Computed values

According to r²SCAN, magnesium diffusion via vacancies in IrSi (Pnma, no. 62) (on Si's site, paired with a vacancy of Si, axes b < a < c) has a Bader charge of Mg (in the lowest state) of 1.60 e, a magnetic moment of Mg (in the lowest state) of 0 μB, a relaxation volume (in the lowest state) of 0.3 Å³, a shortest Mg-Ir distance (in the lowest state) of 2.57 Å and a shortest Mg-Si distance (in the lowest state) of 2.67 Å.
At the ωB97X-D3(BJ) level, the transition state of the gas-phase abstraction HfI4 + GeH3 → HfI3 + GeH3I (doublet path) shows a Hf-I distance (breaking bond) of 2.89 Å, a Hf-I Mayer bond order (breaking bond) of 0.54, a Ge-I distance (forming bond) of 2.53 Å and a Ge-I Mayer bond order (forming bond) of 0.88.